Computed values

oxygen-doped 4H-SiC (P6_3mc) containing 3.0×10²¹ cm⁻³ of substitutional O_C (6.25% of that sublattice), periodic array of neutral dopants, site beside 4 Si (hexagonal), at the undoped r2SCAN lattice, site symmetry m | r²SCAN (remark: not checked against measurements; the structure may be peculiar to so small a cell; another form is close in energy, and other methods may prefer it) | lattice strain along c if the cell were freed: 0.235 % | lattice strain perpendicular to c if the cell were freed: 0.458 % | linear lattice strain per dopant density: 1.27 Å³ | calculated change in the band gap from the dopants' lattice strain alone: 0.012 eV
crystalline Si$_{3}$Ge (P-4m2) with 7.5×10²⁰ cm⁻³ of Pb impurities at 2.08% Si-site occupancy, ordered (non-random) alloy, ordered array of neutral dopants, site adjacent to 2 Si and 2 Ge atoms, undoped-host r2SCAN cell, site point group C2v | r²SCAN (remark: not checked against measurements; another form is close in energy, and other methods may prefer it) | lattice strain along c if the cell were freed: 0.378 % | lattice strain perpendicular to c if the cell were freed: 0.378 % | linear lattice strain per dopant density: 5.02 Å³ | calculated change in the band gap from the dopants' lattice strain alone: 0.025 eV
Si3Ge (P-4m2) with O on 2.08% of the Si sites (7.5×10²⁰ cm⁻³), ordered alloy, periodic array of neutral dopants, site beside 2 Si and 2 Ge, at the undoped r2SCAN lattice, site symmetry mm2 | r²SCAN (remark: not checked against measurements) | lattice strain along c if the cell were freed: 0.807 % | lattice strain perpendicular to c if the cell were freed: -0.809 % | linear lattice strain per dopant density: -3.59 Å³ | calculated change in the band gap from the dopants' lattice strain alone: -0.100 eV
crystalline Si$_{3}$Ge (P-4m2) with 1.9×10²⁰ cm⁻³ of Ga impurities at 0.521% Si-site occupancy, ordered (non-random) alloy, ordered array of neutral dopants, site adjacent to 2 Si and 2 Ge atoms, undoped-host r2SCAN cell, site point group C2v | r²SCAN (remark: not checked against measurements; another form is close in energy, and other methods may prefer it) | lattice strain along c if the cell were freed: 0.026 % | lattice strain perpendicular to c if the cell were freed: 0.012 % | linear lattice strain per dopant density: 0.89 Å³ | calculated change in the band gap from the dopants' lattice strain alone: 0.000 eV